Simulation summary

formula  system  method  shortest Al-Ru distance from the solute [Å]  Bader charge of the Al solute [e]  Voronoi volume of the Al solute [Å³]
Al at the (20-21)[1-210] symmetric tilt grain boundary in hcp Ru  most stable site, one solute atom per 0.72 nm²  r2SCAN  2.69  1.86  15.0